Q: What does r²SCAN give for the (010) surface of Zn2SnAs3 [Cc] (6.1 Å film)?
A: The near-Fermi-level density of states (DOS, window half-width ≈ 0.2 eV) is 0.857 states/eV per atom.